Relaxed structures from a DFT study of these cases:
- an O vacancy with added NH near the interface of Al2O3 on Si(001)
- an O vacancy near the interface of Al2O3 on Si(001)

They can include metastable forms and reference structures, such as a clean host or a free molecule. Learned potentials proposed many of the starting structures, and made any amorphous part.

A periodic cell (Al54H5NO92Si104), relaxed in r2SCAN:
256
Lattice="10.8885 0 0 0 10.8885 0 0.0498 0.3116 31.9149" pbc="T T T"
O 1.447 4.243 0.025
O 4.028 7.089 0.099
Si 8.362 2.576 0.541
Si 0.232 5.293 0.518
Si 5.1 5.917 0.525
Si 5.998 10.427 0.485
Si 7.729 8.759 0.627
Si 10.688 0.434 0.673
Si 2.557 3.186 0.683
Si 3.037 8.251 0.706
Si 6.859 1.334 1.833
Si 1.377 6.959 1.798
Si 6.799 6.969 1.829
Si 1.426 1.546 1.945
Si 9.56 4.162 1.864
Si 9.486 9.691 1.872
Si 4.098 4.337 1.973
Si 4.306 9.675 1.991
Si 5.508 2.835 3.142
Si 2.835 0.152 3.222
Si 8.199 5.586 3.151
Si 0.027 8.31 3.163
Si 8.2 0.131 3.338
Si 10.89 2.852 3.31
Si 2.701 5.656 3.301
Si 5.537 8.264 3.362
Si 6.85 4.212 4.533
Si 1.411 9.67 4.54
Si 4.149 1.534 4.589
Si 1.377 4.243 4.632
Si 9.551 6.953 4.552
Si 9.561 1.496 4.67
Si 4.1 6.955 4.663
Si 6.874 9.637 4.696
Si 5.486 5.556 5.938
Si 0.066 0.122 5.953
Si 5.483 0.152 5.978
Si 2.764 2.871 5.956
Si 8.189 2.886 5.967
Si 0.014 5.608 5.962
Si 2.743 8.333 5.969
Si 8.239 8.278 6.004
Si 1.407 1.494 7.322
Si 6.847 1.512 7.339
Si 4.128 4.221 7.313
Si 9.553 4.24 7.33
Si 6.841 6.916 7.327
Si 1.393 6.96 7.327
Si 4.106 9.679 7.334
Si 9.602 9.663 7.329
Si 2.749 0.135 8.7
Si 8.231 0.139 8.679
Si 0.028 2.856 8.677
Si 5.476 2.874 8.681
Si 2.772 5.586 8.668
Si 8.202 5.583 8.705
Si 0.05 8.319 8.697
Si 5.477 8.299 8.676
Si 4.121 1.504 10.022
Si 1.398 4.226 10.02
Si 9.563 6.978 10.039
Si 6.861 9.66 10.028
Si 9.567 1.498 10.078
Si 6.844 4.213 10.054
Si 4.129 6.932 10.057
Si 1.387 9.667 10.082
Si 5.516 0.169 11.355
Si 2.747 2.842 11.369
Si 8.172 2.846 11.433
Si 0.039 5.611 11.358
Si 5.528 5.592 11.424
Si 2.751 8.284 11.41
Si 8.207 8.313 11.428
Si 0.023 0.129 11.466
Si 4.156 4.166 12.689
Si 9.536 4.286 12.697
Si 4.171 9.676 12.659
Si 1.415 1.505 12.787
Si 6.823 1.473 12.832
Si 1.373 6.925 12.779
Si 6.903 6.936 12.829
Si 9.511 9.675 12.85
Si 10.866 2.94 14.02
Si 2.815 5.508 14.005
Si 5.511 8.378 14.059
Si 2.854 10.982 14.06
Si 5.439 2.849 14.166
Si 8.265 5.556 14.228
Si 10.867 8.268 14.165
Si 8.134 11.026 14.278
Si 4.138 6.961 15.257
Si 1.439 4.181 15.363
Si 1.422 9.673 15.366
Si 9.51 1.693 15.479
Si 6.811 4.185 15.54
Si 4.101 1.457 15.568
Si 9.585 6.935 15.687
Si 6.709 9.626 15.679
Si 0.443 0.609 16.407
Si 2.155 2.273 16.575
Si 2.661 8.136 16.611
Si 5.674 5.896 16.651
Si 0.509 5.798 16.754
Si 7.969 2.748 17.045
Si 7.951 8.093 17.028
Si 5.559 0.373 17.107
H 7.856 0.493 17.199
O 1.566 7.01 17.156
O 6.839 6.89 17.311
N 7.142 1.17 17.475
H 0.11 0.32 17.832
H 4.87 5.354 17.763
O 3.587 8.716 17.789
O 2.187 2.353 18.238
O 0.423 5.033 18.202
O 8.496 8.79 18.38
O 8.276 3.392 18.474
O 5.125 0.413 18.741
Al 1.057 3.629 19.248
Al 1.602 0.855 19.29
O 1.495 10.03 19.272
Al 7.026 0.876 19.437
Al 3.728 8.272 19.451
O 2.5 4.673 19.587
O 5.427 7.625 19.596
O 8.789 0.602 19.672
O 0.332 2.057 19.683
Al 1.16 6.051 19.745
O 5.421 4.706 19.825
O 7.923 5.627 19.87
Al 6.26 6.167 20.027
O 2.248 7.476 19.999
Al 8.646 9.629 19.951
Al 7.632 3.789 20.149
O 10.69 7.21 20.083
O 6.583 2.305 20.313
O 6.89 10.15 20.304
Al 4.411 0.213 20.423
Al 0.862 8.783 20.354
O 2.865 1.051 20.529
Al 3.905 4.432 20.57
O 0.278 4.686 20.576
Al 9.838 1.61 20.656
Al 9.13 6.632 20.711
O 4.269 9.402 20.706
O 10.18 9.621 20.814
Al 6.008 8.713 20.978
O 8.091 8.113 21.089
O 9.075 3.145 21.174
O 4.131 3.038 21.625
O 6.108 6.633 21.781
O 5.231 0.734 21.92
O 3.41 5.502 21.998
O 10.633 0.933 22.055
Al 2.801 1.921 22.068
Al 5.85 2.504 22.061
O 6.929 4.064 22.055
O 1.39 9.214 22.113
Al 10.445 4.433 22.15
O 9.091 5.694 22.242
O 1.515 3.13 22.378
Al 10.656 10.035 22.521
Al 4.656 6.47 22.749
O 6.218 9.144 22.741
O 7.368 1.674 22.906
Al 8.213 8.45 22.891
Al 6.669 10.936 22.913
Al 8.325 3.125 22.979
Al 2.178 4.655 22.976
O 0.724 5.612 23.059
Al 7.226 5.581 23.099
O 10.002 8.31 23.186
O 2.182 0.909 23.35
O 3.988 7.965 23.266
O 8.354 10.223 23.254
Al 2.435 8.771 23.414
Al 0.426 1.808 23.531
O 10.069 3.17 23.459
O 5.294 2.733 23.965
O 5.49 5.573 23.984
Al 10.908 6.995 23.952
O 7.657 7.154 23.958
O 7.949 4.353 24.312
Al 4.987 9.182 24.28
O 10.756 10.821 24.252
O 2.997 4.127 24.422
O 5.741 10.832 24.506
O 1.471 7.845 24.578
Al 4.756 4.208 24.706
O 3.212 9.766 24.722
Al 9.139 10.487 24.84
Al 2.16 0.449 25.099
Al 5.082 1.428 25.092
O 1.043 2.06 25.312
O 10.252 6.162 25.36
Al 8.872 5.065 25.594
Al 7.402 7.681 25.648
O 5.714 8.292 25.648
O 3.456 1.583 25.713
O 8.555 9.051 25.703
Al 2.318 3.171 25.857
O 8.566 0.616 26.187
Al 2.005 8.441 26.202
O 7.72 6.099 26.445
O 1.444 10.223 26.437
O 4.491 4.345 26.484
O 1.85 4.923 26.537
O 5.884 2.025 26.562
O 9.874 4.227 26.812
O 3.474 7.44 26.759
Al 0.284 5.747 26.913
Al 3.389 5.706 27.062
Al 7.362 1.376 27.176
O 0.804 7.523 27.184
Al 5.187 8.112 27.417
Al 8.23 9.755 27.367
O 2.73 2.902 27.74
Al 4.726 2.865 27.674
O 7.253 8.291 27.684
Al 0.411 10.864 27.739
Al 9.678 2.981 27.994
O 9.941 9.724 27.96
O 7.966 2.652 28.177
Al 7.616 6.59 28.171
O 7.053 10.891 28.213
O 10.618 1.52 28.334
O 5.656 6.544 28.262
O 4.681 9.429 28.375
O 9.44 6.885 28.525
Al 10.645 8.132 28.484
O 0.52 5.226 28.68
O 4.429 1.355 28.768
O 3.316 5.283 28.847
Al 2.7 1.543 28.946
Al 1.909 4.195 28.889
O 1.799 10.939 28.929
O 5.601 3.777 28.951
Al 5.453 10.756 29.113
O 7.96 5.226 29.294
Al 5.003 5.4 29.413
Al 7.282 3.638 29.527
Al 9.814 5.409 29.615
O 9.908 3.516 29.683
O 1.645 2.688 29.9
O 0.567 8.575 29.89
Al 10.848 2.072 30.179
Al 1.403 9.94 30.371
O 5.701 10.919 30.832
O 0.389 0.423 31.025
O 5.527 5.551 31.031
O 7.53 3.156 31.149
O 10.29 6.018 31.163
H 8.197 8.694 31.157
H 3.428 2.877 31.521
O 2.627 9.619 31.494
O 9.78 1.981 31.877

A periodic cell (Al54H5NO92Si104), relaxed in r2SCAN:
256
Lattice="10.8885 0 0 0 10.8885 0 0.0498 0.3116 31.9149" pbc="T T T"
O 4.043 7.092 0.082
Si 8.368 2.573 0.539
Si 0.247 5.297 0.506
Si 5.112 5.92 0.517
Si 6.004 10.432 0.485
Si 7.737 8.767 0.621
Si 10.695 0.427 0.676
Si 2.571 3.198 0.669
Si 3.05 8.256 0.687
Si 6.865 1.338 1.832
Si 1.388 6.967 1.784
Si 6.81 6.974 1.819
Si 1.437 1.554 1.929
Si 9.574 4.163 1.852
Si 9.491 9.691 1.875
Si 4.107 4.346 1.967
Si 4.311 9.679 1.983
Si 5.516 2.844 3.137
Si 8.213 5.591 3.139
Si 2.844 0.162 3.212
Si 0.039 8.314 3.157
Si 8.207 0.138 3.336
Si 0.014 2.856 3.301
Si 2.71 5.666 3.292
Si 5.545 8.269 3.353
Si 6.862 4.222 4.524
Si 9.561 6.959 4.543
Si 1.42 9.68 4.531
Si 4.156 1.543 4.581
Si 1.385 4.252 4.622
Si 9.571 1.505 4.663
Si 4.109 6.964 4.655
Si 6.881 9.643 4.69
Si 0.075 0.132 5.946
Si 2.772 2.882 5.948
Si 5.497 5.567 5.93
Si 5.491 0.163 5.97
Si 8.199 2.896 5.959
Si 0.024 5.617 5.954
Si 2.753 8.345 5.961
Si 8.249 8.286 5.994
Si 1.416 1.507 7.314
Si 6.855 1.525 7.33
Si 4.137 4.233 7.304
Si 9.563 4.252 7.322
Si 6.85 6.928 7.319
Si 1.402 6.973 7.318
Si 4.115 9.691 7.327
Si 9.61 9.673 7.321
Si 2.759 0.15 8.691
Si 8.238 0.151 8.668
Si 0.037 2.87 8.669
Si 5.484 2.887 8.673
Si 2.782 5.601 8.659
Si 8.211 5.594 8.695
Si 0.06 8.332 8.689
Si 5.488 8.314 8.669
Si 4.13 1.518 10.016
Si 1.411 4.241 10.011
Si 6.85 4.229 10.045
Si 4.138 6.949 10.047
Si 9.571 6.99 10.029
Si 6.869 9.678 10.023
Si 9.571 1.513 10.065
Si 1.396 9.684 10.071
Si 0.048 5.624 11.348
Si 5.525 0.188 11.355
Si 2.759 2.859 11.364
Si 8.173 2.857 11.422
Si 5.537 5.612 11.415
Si 2.765 8.308 11.399
Si 8.217 8.328 11.417
Si 0.029 0.148 11.45
Si 4.175 4.179 12.684
Si 9.543 4.294 12.677
Si 4.182 9.696 12.662
Si 1.414 1.526 12.774
Si 6.829 1.491 12.836
Si 1.385 6.947 12.76
Si 6.905 6.964 12.82
Si 9.517 9.699 12.834
Si 10.852 2.942 14.015
Si 2.828 5.533 13.982
Si 10.884 8.298 14.143
Si 5.535 8.417 14.07
Si 2.854 11.013 14.051
Si 5.453 2.873 14.18
Si 8.267 5.567 14.195
Si 8.146 0.149 14.274
Si 4.156 6.978 15.239
Si 1.43 4.216 15.325
Si 1.441 9.691 15.366
Si 9.489 1.699 15.486
Si 6.853 4.202 15.544
Si 4.085 1.483 15.568
Si 9.584 6.957 15.633
Si 6.719 9.693 15.697
Si 0.459 0.647 16.371
Si 2.147 2.334 16.555
Si 5.687 5.903 16.631
Si 2.685 8.146 16.602
Si 0.507 5.841 16.705
Si 7.95 8.1 16.964
Si 5.6 0.469 17.098
Si 7.941 2.704 17.062
O 1.572 7.035 17.158
O 6.837 6.913 17.299
N 7 1.346 17.503
H 4.88 5.361 17.742
H 0.159 0.379 17.819
O 3.608 8.697 17.798
O 2.132 2.443 18.229
O 0.419 5.091 18.166
O 8.557 8.745 18.319
O 8.446 3.339 18.466
H 9.297 0.866 18.637
O 5.127 0.363 18.773
Al 1.61 0.934 19.248
Al 0.952 3.71 19.24
Al 6.955 0.882 19.323
O 1.486 10.112 19.27
O 8.879 0.706 19.498
Al 3.769 8.27 19.451
O 0.325 2.104 19.725
O 2.372 4.719 19.709
Al 1.142 6.148 19.688
O 5.473 7.629 19.668
O 5.332 4.773 19.82
O 7.95 5.537 19.887
Al 8.671 9.355 19.943
O 10.699 7.332 20.033
O 2.263 7.534 20.009
Al 7.759 3.719 20.117
Al 6.303 6.14 20.096
O 6.663 2.291 20.317
Al 0.877 8.86 20.346
O 7.06 10.158 20.282
Al 4.362 0.272 20.426
O 2.822 1.11 20.547
O 10.889 4.891 20.504
Al 3.856 4.471 20.599
Al 9.898 1.601 20.74
Al 9.304 6.391 20.7
O 4.281 9.45 20.684
O 10.155 9.715 20.799
Al 6.002 8.815 20.931
O 8.18 7.976 21.065
O 9.132 3.103 21.231
O 4.116 3.05 21.636
O 6.181 6.552 21.843
O 5.301 0.727 21.87
Al 2.665 2.06 22.035
Al 5.873 2.507 22.047
O 3.454 5.557 22.03
O 10.62 0.915 22.137
O 1.46 3.375 22.14
O 6.959 4.027 22.073
O 1.375 9.263 22.123
Al 10.57 4.368 22.192
O 9.128 5.61 22.319
Al 10.603 10.007 22.547
O 6.241 9.137 22.69
Al 4.722 6.478 22.788
Al 8.233 8.372 22.845
O 7.43 1.652 22.92
Al 6.718 10.932 22.88
Al 8.358 3.126 23.006
Al 2.215 4.736 22.98
Al 7.258 5.543 23.105
O 0.759 5.666 23.067
O 10.022 8.293 23.183
O 8.384 10.162 23.223
O 4.01 7.968 23.272
O 2.079 1.117 23.39
Al 2.454 8.783 23.393
O 10.118 3.13 23.537
Al 0.298 1.671 23.733
O 5.322 2.714 23.95
O 5.493 5.556 24.04
Al 10.923 7.003 23.979
O 7.669 7.133 23.966
Al 5.007 9.206 24.246
O 7.958 4.319 24.347
O 10.698 10.807 24.311
O 2.973 4.042 24.385
O 5.809 10.828 24.486
O 1.493 7.883 24.59
O 3.264 9.893 24.559
Al 4.739 4.17 24.694
Al 9.071 10.45 24.851
Al 2.234 0.465 25.111
Al 5.131 1.418 25.082
O 10.262 6.157 25.372
O 1.028 1.988 25.469
Al 8.876 5.063 25.606
Al 7.381 7.662 25.641
O 5.702 8.302 25.636
O 3.502 1.597 25.721
O 8.531 9.024 25.721
Al 2.315 3.163 25.89
O 8.545 0.599 26.187
Al 1.972 8.39 26.252
O 1.509 10.185 26.421
O 4.456 4.309 26.472
O 1.854 4.928 26.496
O 7.718 6.094 26.451
O 5.899 2.016 26.567
O 9.879 4.221 26.821
O 3.463 7.429 26.76
Al 0.287 5.712 26.923
Al 3.387 5.688 27.07
Al 7.364 1.363 27.196
O 0.784 7.49 27.208
Al 5.185 8.106 27.415
Al 8.223 9.735 27.384
Al 4.716 2.841 27.667
O 7.232 8.279 27.703
Al 0.429 10.865 27.697
O 2.715 2.902 27.767
O 9.957 9.715 27.931
Al 9.686 2.969 28
O 7.974 2.643 28.183
O 5.636 6.521 28.241
Al 7.608 6.577 28.177
O 7.055 10.877 28.229
O 10.611 1.5 28.338
O 4.673 9.422 28.369
O 9.428 6.876 28.538
Al 10.629 8.123 28.5
O 0.529 5.203 28.684
O 4.421 1.338 28.76
O 5.593 3.762 28.942
O 3.308 5.273 28.856
O 1.793 10.924 28.913
Al 2.694 1.527 28.958
Al 1.909 4.179 28.963
Al 5.447 10.743 29.12
O 7.954 5.21 29.291
Al 4.999 5.386 29.412
Al 7.273 3.625 29.527
Al 9.809 5.395 29.618
O 9.916 3.505 29.686
O 1.64 2.655 29.929
O 0.559 8.562 29.898
Al 10.834 2.045 30.186
Al 1.398 9.93 30.364
O 5.698 10.921 30.832
O 0.385 0.403 31.025
O 5.537 5.548 31.022
O 7.534 3.146 31.145
H 8.206 8.708 31.148
O 10.295 6.017 31.154
H 3.455 2.899 31.509
O 2.644 9.615 31.464
O 9.781 1.968 31.871
O 1.519 4.569 31.903

A periodic cell (Al54H5NO92Si104), relaxed in r2SCAN:
256
Lattice="10.8885 0 0 0 10.8885 0 0.0498 0.3116 31.9149" pbc="T T T"
O 1.449 4.246 0.034
O 4.029 7.093 0.104
Si 8.365 2.581 0.545
Si 0.236 5.297 0.524
Si 5.102 5.922 0.529
Si 6.001 10.429 0.49
Si 7.732 8.761 0.631
Si 10.691 0.439 0.675
Si 2.561 3.189 0.688
Si 3.039 8.256 0.712
Si 6.861 1.338 1.835
Si 1.379 6.963 1.802
Si 6.801 6.973 1.833
Si 1.428 1.548 1.949
Si 9.562 4.165 1.869
Si 9.489 9.694 1.875
Si 4.101 4.341 1.977
Si 4.31 9.678 1.996
Si 5.509 2.838 3.144
Si 2.836 0.154 3.225
Si 8.2 5.588 3.154
Si 0.028 8.313 3.166
Si 8.2 0.134 3.339
Si 10.892 2.852 3.313
Si 2.702 5.658 3.304
Si 5.539 8.266 3.367
Si 6.852 4.214 4.535
Si 1.412 9.672 4.542
Si 4.149 1.536 4.59
Si 1.377 4.245 4.634
Si 9.552 6.955 4.554
Si 9.561 1.497 4.672
Si 4.102 6.956 4.665
Si 6.876 9.64 4.699
Si 5.487 5.557 5.939
Si 0.064 0.121 5.954
Si 5.482 0.155 5.978
Si 2.764 2.872 5.957
Si 8.189 2.887 5.968
Si 0.014 5.609 5.962
Si 2.742 8.333 5.97
Si 8.24 8.28 6.005
Si 1.403 1.496 7.32
Si 6.846 1.514 7.338
Si 4.129 4.221 7.314
Si 9.552 4.243 7.331
Si 6.84 6.919 7.326
Si 1.394 6.959 7.328
Si 4.105 9.68 7.333
Si 9.604 9.661 7.332
Si 2.742 0.134 8.694
Si 8.228 0.138 8.675
Si 0.025 2.858 8.675
Si 5.476 2.874 8.682
Si 2.774 5.586 8.668
Si 8.2 5.586 8.704
Si 0.051 8.313 8.7
Si 5.476 8.301 8.675
Si 4.114 1.5 10.013
Si 1.401 4.224 10.016
Si 9.562 6.973 10.044
Si 6.863 9.659 10.026
Si 9.559 1.5 10.072
Si 6.84 4.221 10.055
Si 4.129 6.933 10.056
Si 1.388 9.663 10.081
Si 5.502 0.161 11.343
Si 2.751 2.842 11.363
Si 8.164 2.849 11.428
Si 0.042 5.602 11.361
Si 5.526 5.6 11.429
Si 2.754 8.284 11.413
Si 8.205 8.311 11.43
Si 10.899 0.124 11.453
Si 4.151 4.172 12.688
Si 9.539 4.274 12.7
Si 4.188 9.658 12.668
Si 1.419 1.484 12.761
Si 6.779 1.494 12.809
Si 1.367 6.93 12.779
Si 6.902 6.945 12.838
Si 9.496 9.689 12.85
Si 10.887 2.912 14.007
Si 2.81 5.512 14.004
Si 2.863 10.983 14.038
Si 5.542 8.397 14.098
Si 5.425 2.866 14.179
Si 8.276 5.56 14.22
Si 10.855 8.271 14.166
Si 8.059 11.026 14.245
Si 4.177 6.927 15.255
Si 1.495 9.61 15.343
Si 9.384 1.773 15.43
Si 1.413 4.194 15.36
Si 6.863 4.167 15.536
H 10.092 0.314 15.61
Si 4.087 1.44 15.557
Si 9.576 6.947 15.692
Si 6.701 9.688 15.746
Si 0.555 0.523 16.444
Si 2.164 2.31 16.558
Si 5.718 5.871 16.648
Si 2.705 8.077 16.617
Si 0.486 5.8 16.765
Si 7.954 8.118 17.037
Si 7.88 2.688 17.135
O 1.567 6.992 17.148
Si 5.56 0.452 17.151
O 6.852 6.899 17.296
N 6.956 1.337 17.538
H 10.824 0.34 17.777
H 4.918 5.317 17.757
O 3.593 8.673 17.804
O 2.169 2.325 18.218
O 0.416 5.036 18.211
O 8.53 8.757 18.401
O 8.346 3.397 18.493
O 5.007 0.335 18.727
O 1.462 10.064 19.245
Al 1.048 3.64 19.26
Al 1.64 0.874 19.354
Al 7.062 0.919 19.38
Al 3.757 8.267 19.469
O 2.506 4.666 19.578
O 5.456 7.628 19.603
O 8.816 0.618 19.669
O 0.355 2.063 19.705
O 5.415 4.717 19.827
Al 1.17 6.062 19.757
O 7.931 5.631 19.876
Al 8.651 9.659 19.938
Al 6.267 6.164 20.047
O 2.253 7.491 19.998
O 10.697 7.218 20.085
Al 7.664 3.787 20.157
O 6.611 2.305 20.338
Al 0.861 8.8 20.346
O 6.889 10.181 20.266
Al 4.446 0.199 20.431
O 2.895 1.045 20.569
Al 3.907 4.434 20.576
O 0.299 4.695 20.593
Al 9.851 1.617 20.669
Al 9.127 6.658 20.71
O 4.283 9.388 20.737
O 10.18 9.627 20.82
Al 6.042 8.733 20.97
O 8.08 8.135 21.092
O 9.1 3.158 21.191
O 4.153 3.05 21.636
O 6.119 6.625 21.796
O 5.241 0.74 21.94
O 3.409 5.511 22.001
O 10.647 0.937 22.066
Al 2.847 1.92 22.103
Al 5.872 2.509 22.063
O 6.948 4.07 22.066
O 1.398 9.225 22.107
Al 10.438 4.451 22.157
O 9.097 5.717 22.242
O 1.544 3.119 22.396
Al 10.661 10.039 22.528
O 6.237 9.153 22.742
Al 4.661 6.474 22.755
O 7.382 1.683 22.932
Al 8.212 8.463 22.898
Al 6.679 10.948 22.931
Al 8.338 3.132 22.998
Al 2.181 4.657 22.984
O 0.727 5.615 23.067
Al 7.231 5.591 23.105
O 10.005 8.316 23.186
O 3.997 7.972 23.274
O 8.365 10.234 23.268
O 2.202 0.902 23.367
Al 2.442 8.781 23.412
Al 0.449 1.822 23.531
O 10.086 3.183 23.468
O 5.297 2.736 23.976
O 5.494 5.579 23.993
Al 10.912 7.003 23.954
O 7.665 7.163 23.967
O 7.961 4.365 24.322
Al 4.995 9.184 24.287
O 10.772 10.819 24.262
O 3.003 4.138 24.433
O 5.745 10.834 24.519
O 1.475 7.853 24.575
Al 4.764 4.213 24.714
O 3.215 9.758 24.744
Al 9.155 10.492 24.851
Al 2.163 0.452 25.113
Al 5.088 1.432 25.102
O 1.053 2.067 25.318
O 10.261 6.174 25.367
Al 8.882 5.077 25.604
O 3.463 1.586 25.727
Al 7.414 7.689 25.655
O 5.726 8.298 25.656
O 8.568 9.056 25.715
Al 2.327 3.176 25.865
O 8.578 0.62 26.199
Al 2.021 8.453 26.196
O 1.45 10.231 26.449
O 4.501 4.35 26.493
O 7.729 6.109 26.455
O 5.893 2.029 26.571
O 1.859 4.926 26.552
O 9.884 4.238 26.82
O 3.485 7.445 26.762
Al 0.294 5.759 26.92
Al 3.4 5.713 27.067
Al 7.371 1.382 27.184
O 0.818 7.534 27.186
Al 5.196 8.119 27.423
Al 8.241 9.763 27.376
O 2.739 2.908 27.747
Al 4.735 2.871 27.68
O 7.261 8.301 27.695
Al 0.418 10.873 27.748
Al 9.686 2.99 27.998
O 9.95 9.733 27.973
O 7.975 2.662 28.181
Al 7.625 6.601 28.179
O 7.062 10.9 28.223
O 10.626 1.53 28.341
O 5.666 6.552 28.27
O 4.687 9.436 28.38
O 9.451 6.895 28.531
Al 10.659 8.14 28.487
O 0.528 5.239 28.689
O 4.437 1.363 28.778
Al 1.916 4.204 28.886
O 3.325 5.291 28.852
O 1.806 10.949 28.939
Al 2.709 1.551 28.954
O 5.61 3.784 28.958
Al 5.46 10.763 29.118
O 7.969 5.236 29.302
Al 5.011 5.407 29.418
Al 7.292 3.648 29.531
Al 9.822 5.419 29.62
O 9.915 3.525 29.689
O 1.652 2.699 29.905
O 0.58 8.578 29.896
Al 10.856 2.081 30.182
Al 1.41 9.946 30.376
O 5.703 10.922 30.838
O 0.393 0.43 31.029
O 5.533 5.556 31.037
O 7.534 3.163 31.153
O 10.292 6.025 31.172
H 8.202 8.696 31.161
H 3.434 2.879 31.529
O 2.629 9.628 31.506
O 9.783 1.986 31.882
